First-principles data

When an O atom (bonded to 4 In; 3.00 Å from the defect) at an O vacancy with one H 2.6 Å away (charge -1; as H on metal; the missing O was bonded to 4 In; the metals nearest to the vacant site are In at 1.8 Å, In at 2.1 Å, In at 2.3 Å, In at 3.0 Å and In at 3.9 Å) in amorphous In2O3 is calculated with HSE06 on r2SCAN geometries (remark: such values missed their lab check; a learned potential made the glass; it may ionize in a larger cell; metals trap two of the electrons, and in HSE06 such forms are almost never as stable as charge +1), the ¹⁷O NMR quadrupolar coupling parameter C_Q is 4.14 MHz. When an O atom (bonded to 4 In; 3.25 Å from the defect) at two interstitial H from a split H2 (charge 0; as one H on metal and a hydroxyl; the metals nearest to either H are In at 1.9 Å, In at 2.4 Å, Ga at 2.4 Å, In at 2.5 Å and In at 2.9 Å) in amorphous In-Ga oxide (In:Ga = 3:1) is calculated with r²SCAN (remark: such values missed their lab check; a learned potential made the glass), the ¹⁷O NMR quadrupolar coupling parameter C_Q is 2.46 MHz and the quadrupole asymmetry parameter η is 0.42. When an O atom (bonded to 3 In and 1 Zn; 3.14 Å from the defect) at an O vacancy (charge +2; the missing O was bonded to 1 In and 2 Ga; nearest metals Ga at 2.4 Å, In at 2.5 Å, Ga at 3.4 Å, In at 3.4 Å and Ga at 3.4 Å) in amorphous mixed oxide of indium, gallium and zinc in the atomic proportions 2:3:1 is calculated with HSE06 on r2SCAN geometries (remark: such values missed their lab check; a learned potential made the glass; includes a lasting rearrangement of the glass), the ¹⁷O NMR quadrupolar coupling parameter C_Q is -3.19 MHz. When an O atom (bonded to 2 In and 1 Ga; 3.13 Å from the defect) at an O vacancy with one H 2.3 Å away (charge -1; as H on metal; the missing O was bonded to 1 In, 2 Ga and 1 Zn; the metals nearest to the vacant site are Ga at 1.6 Å, In at 1.7 Å, Ga at 2.5 Å, Zn at 2.6 Å and In at 3.7 Å) in amorphous In-Ga-Zn oxide (In:Ga:Zn = 1:2:1) is calculated with HSE06 on r2SCAN geometries (remark: such values missed their lab check; a learned potential made the glass; metals trap two of the electrons, and in HSE06 such forms are almost never as stable as charge +1), the ¹⁷O NMR quadrupolar coupling parameter C_Q is 4.14 MHz. We ran r²SCAN on an O atom (bonded to 3 Ga; to 2 Ga and 1 Zn without the defect; 1.54 Å from the defect) at an O vacancy (charge +2; the missing O was bonded to 2 Ga and 1 Zn; nearest metals Ga at 1.7 Å, Ga at 2.0 Å, Zn at 2.3 Å, Ga at 2.6 Å and Ga at 2.7 Å) in gallium zinc oxide (amorphous, 1 Ga per 1 Zn) (remark: such values missed their lab check; a learned potential made the glass) and found that its ¹⁷O NMR quadrupolar coupling parameter C_Q is 5.27 MHz and its quadrupole asymmetry parameter η is 0.06. We ran LAK on r2SCAN geometries on an O atom (bonded to 3 In; 3.91 Å from the defect) at interstitial H (charge -1; as H on metal; nearest metals In at 1.8 Å, In at 2.2 Å, In at 2.8 Å, In at 3.0 Å and In at 3.3 Å) in indium zinc oxide (amorphous, 5 In per 1 Zn) (remark: such values missed their lab check; a learned potential made the glass; the structure isn't a minimum in HSE06; usually not the lowest form at this charge) and found that its ¹⁷O NMR quadrupolar coupling parameter C_Q is 4.49 MHz. We ran HSE06 on r2SCAN geometries on an O atom (bonded to 1 Ga and 2 Zn; 3.03 Å from the defect) at an O vacancy holding two H (charge 0; as two H on metals; the missing O was bonded to 1 In, 1 Ga and 1 Zn; nearest metals Ga at 1.7 Å, Zn at 2.0 Å, In at 2.6 Å, Zn at 3.0 Å and In at 3.6 Å) in low-density a-InGaZnO4 (ρ = 5.24 g/cm³) (remark: such values missed their lab check; a learned potential made the glass; includes a lasting rearrangement of the glass) and found that its ¹⁷O NMR quadrupolar coupling parameter C_Q is 4.37 MHz. When an O atom (bonded to 1 Ga and 2 Zn; 3.16 Å from the defect) at an O vacancy (charge +2; the missing O was bonded to 3 Ga; nearest metals Ga at 1.9 Å, Ga at 1.9 Å, Ga at 2.1 Å, Ga at 3.2 Å and Zn at 3.5 Å) in gallium zinc oxide (amorphous, 2 Ga per 1 Zn) is calculated with LAK on r2SCAN geometries (remark: such values missed their lab check; a learned potential made the glass; includes a lasting rearrangement of the glass), the ¹⁷O NMR quadrupolar coupling parameter C_Q is 5.11 MHz. When an O atom (bonded to 3 Ga; 2.72 Å from the defect) at interstitial H (charge -1; as H on metal; nearest metals Ga at 1.7 Å, In at 1.9 Å, Ga at 3.1 Å, Ga at 3.2 Å and In at 3.2 Å) in indium gallium oxide (amorphous, 1 In per 2 Ga) is calculated with HSE06 on r2SCAN geometries (remark: such values missed their lab check; a learned potential made the glass; usually not the lowest form at this charge; includes a lasting rearrangement of the glass), the ¹⁷O NMR quadrupolar coupling parameter C_Q is 5.50 MHz. We ran r²SCAN on an O atom (bonded to 3 Ga; 3.69 Å from the defect) at interstitial H (charge -1; as a hydroxyl; nearest metals Ga at 2.4 Å, Ga at 2.6 Å, Ga at 2.6 Å, Ga at 2.7 Å and Ga at 2.8 Å) in a-Ga2O3 (remark: such values missed their lab check; a learned potential made the glass; metals trap two of the electrons; includes a lasting rearrangement of the glass) and found that its ¹⁷O NMR quadrupolar coupling parameter C_Q is 5.45 MHz and its quadrupole asymmetry parameter η is 0.15. We ran r²SCAN on an O atom (bonded to 2 In and 1 Ga; 3.01 Å from the defect) at an O vacancy holding one H (charge +1; as H on metal; the missing O was bonded to 2 In and 2 Zn; nearest metals Zn at 1.9 Å, Zn at 1.9 Å, In at 2.1 Å, In at 2.5 Å and Zn at 3.7 Å) in amorphous In-Ga-Zn oxide (In:Ga:Zn = 3:1:1) (remark: such values missed their lab check; a learned potential made the glass) and found that its ¹⁷O NMR quadrupolar coupling parameter C_Q is 4.98 MHz and its quadrupole asymmetry parameter η is 0.48. We ran r2SCAN with semicore states on an O atom (bonded to 4 In at 2.13 to 2.27 Å) in indium gallium oxide (amorphous, 2 In per 1 Ga) (defect-free, quenched sample 3) (remark: such values missed their lab check; a learned potential made the glass; the sign means little, as η is near 1) and found that its ¹⁷O NMR quadrupolar coupling parameter C_Q is 2.80 MHz.